[MEAM (force field)] AlN, uniaxial strain ε = +1% along [11̄00]: E_strain = 0.606 meV atom⁻¹, uniaxial stress (+ tensile, − compressive) = 1.867 GPa
[MACE-MPA-0+D3(BJ) (machine-learned potential)] In2GaAlO6 (Cm), +1% biaxial strain in the (100) plane, other dimensions held: E_strain = 2.209 meV atom⁻¹, ⟨σ_∥⟩ (tension positive) = 2.925 GPa
[MACE-MPA-0+D3(BJ) (machine-learned potential)] 8H-SiC, uniaxial strain ε = -1.5% along [112̄0]: E_strain = 3.021 meV atom⁻¹, uniaxial stress (+ tensile, − compressive) = -6.280 GPa
[DFT-PBE] SnCs₄S₄ (P4̄3m, #215), uniaxial strain ε = +0.75% along [110]: E_strain = 0.061 meV atom⁻¹, uniaxial stress (+ tensile, − compressive) = 0.087 GPa